Calculated properties

formula; space group; case; method; result
Sr3GeS; P3m1; biaxial ε∥ = +1%, (0001) plane; DFT (PBEsol); "energy relative to the unstrained cell 0.770 meV/atom; mean in-plane stress, positive in tension 0.601 GPa"
HgGa2S4; Ama2; -1.2% biaxial strain in the (001) plane; PET-OMAD-S (machine-learned potential); "energy relative to the unstrained cell 0.920 meV/atom; mean in-plane stress, positive in tension -0.545 GPa"
CsSnI2Br perovskite; P4/mmm; uniaxial strain ε = -1.5% along [100]; DFT (PBEsol); "energy relative to the unstrained cell 1.491 meV/atom; uniaxial stress, positive in tension -0.624 GPa"
YSc2Ga2N5; Imm2; +0.8% uniaxial strain along [001]; PET-OMAD-S+D3(BJ) (machine-learned potential); "energy relative to the unstrained cell 0.713 meV/atom; uniaxial stress, positive in tension 2.585 GPa"